First-principles data

compound & symmetry & system & functional & remark & result \\
\hline
MgY3N & Pm-3m & neutral Y interstitial, 40-atom cell & r²SCAN & - & density of states within about 0.4 eV of the Fermi level 0.662 states/eV per atom \\
AgTeSe4 & P2/c & - & r²SCAN & doubtful: it includes the strain energy of another functional's geometry & formation energy 0.08 eV/atom \\
Rh$_{6}$PtGa & C2/m & neutral antisite platinum on the rhodium sublattice (next to 3 Ga, 1 Pt and 8 Rh), 32-atom supercell & r2SCAN+D3(BJ)-ATM & - & density of states within about 0.4 eV of the Fermi level 1.158 states/eV per atom \\
(110) MgScNi surface & P4/mmm & 4.5 Å slab & GGA-PBEsol & - & surface energy 1.22 J/m2 \\
CsRbH$_{2}$BrCl$_{3}$ & C2 & - & HSE & - & mean distance from Cl to its nearest neighbour 1.505 Å; mean distance from Br to its nearest neighbour 1.896 Å \\
Zr2Pd9Zn & P4/mmm & Sc substituting for Zr, 1 in 4 & GGA-PBEsol & - & density of states within about 0.4 eV of the Fermi level 0.586 states/eV per atom \\
(001) Na$_{4}$SnSe$_{4}$ surface & P$\bar{4}$2$_{1}$c & 14.5 Å slab & SCAN & - & electron affinity 3.87 eV \\
Sr$_{2}$Pd$_{3}$Ge & R$\bar{3}$m & - & HSE & - & density of states within about 0.4 eV of the Fermi level 0.340 states/eV per atom \\
(001) Ca$_{2}$NF surface & Fd$\bar{3}$m & 9.9 Å slab & PET-MAD-S 1.6 (machine-learned potential) & - & surface energy 0.70 J/m2 \\
(100) In$_{3}$SbTe$_{2}$ surface & Immm & 4.3 Å slab & r²SCAN & - & theoretical band gap 0.00 eV \\
Sc9ZrAl2 & P4/mmm & Ga substituting for Al, 1 in 4 & PET-MAD-S 1.6 (machine-learned potential) & - & substitution energy -0.37 eV \\
YGe & I41/amd & - & HSE & - & density of states within about 0.2 eV of the Fermi level 0.588 states/eV per atom \\
rocksalt PbS & - & ruthenium substituting for lead, 1 of 16 replaced & HSE & - & theoretical gap between filled and empty levels 0.529 eV \\
Ta$_{3}$W$_{4}$Mo & P4/mmm & - & PET-OMAD-S (machine-learned potential) & - & formation energy -0.07 eV/atom \\
(100) KNa$_{2}$VSe$_{4}$ surface & I$\bar{4}$2m & 7.5 Å slab & GGA-PBEsol & - & surface energy 0.17 J/m2 \\
InNbO4 & P2/c & Cd substituting for Nb, 1 in 4 & r²SCAN & - & net spin moment of the cell 3 μB; largest spin moment on one atom 0.784 μB \\
(010) KTlCu$_{2}$Cl$_{4}$ surface & I222 & 11.0 Å slab & HSE & - & ionization energy 6.81 eV \\
In2AlN2P & Imm2 & - & HSE & - & theoretical band gap 0.00 eV \\
Sc$_{3}$NiGa$_{3}$Ge$_{2}$ & P$\bar{6}$2m & - & HSE & - & density of states within about 0.2 eV of the Fermi level 0.398 states/eV per atom \\
Pb$_{6}$S$_{5}$Te & P2/m & selenium substituting for tellurium, 1 of 4 replaced & WC & - & theoretical widest gap near the Fermi level 0.285 eV; theoretical gap between filled and empty levels 0.285 eV \\
Ta$_{5}$Ga$_{3}$ & - & (100) film, thickness of about 10 Å, with substitution of the outermost Ga by Ge & GGA-PBEsol & - & density of states within about 0.2 eV of the Fermi level 0.710 states/eV per atom \\
Y4Ge2N & I4/mmm & (001) surface, 15.1 Å film & SevenNet-0 (machine-learned potential) & - & surface energy 0.56 J/m2 \\
(010) Cd$_{4}$ZnS$_{3}$Se$_{2}$ surface & Cm & 6.2 Å slab & HSE & - & theoretical smallest direct gap 2.638 eV \\
(001) Sc$_{2}$SiSe surface & Cmcm & 5.6 Å slab & GGA-PBEsol & - & work function 3.49 eV \\
RuIrO$_{4}$ & Cmmm & neutral antisite ruthenium on the iridium sublattice, 24-atom cell, chemical potentials of the pure elements & optB86b-vdW & doubtful: it includes the strain energy of another functional's geometry & formation energy -0.78 eV \\
(010) Ag$_{2}$SnSe$_{2}$Te surface & Cmc2$_{1}$ & 3.8 Å slab & GGA-PBEsol & - & ionization energy 4.99 eV \\
PbCuF4 & C2/m & (010) surface, 11.5 Å film & GGA-PBEsol & - & largest spin moment on one atom 0.692 μB \\
BaSrCa$_{2}$Au$_{4}$In$_{4}$ & C2/m & - & MACE-MPA-0 (machine-learned potential) & - & formation energy -0.63 eV/atom \\
Hf$_{5}$AlPb$_{2}$ & I4/mcm & - & GGA-PBEsol & - & lowest optical phonon at the zone centre (negative if imaginary) 46.00 cm⁻¹ \\
K$_{4}$InBr$_{5}$ & I4/m & - & PET-OMAD-S (machine-learned potential) & - & formation energy -1.61 eV/atom \\
BeCu2SnSe4 & I-4 & - & revPBE0 & - & theoretical widest gap near the Fermi level 1.862 eV; theoretical gap between filled and empty levels 1.862 eV \\
CaLaNi4In2 & Pmm2 & neutral La vacancy, 32-atom cell & LDA & - & density of states within about 0.4 eV of the Fermi level 0.832 states/eV per atom \\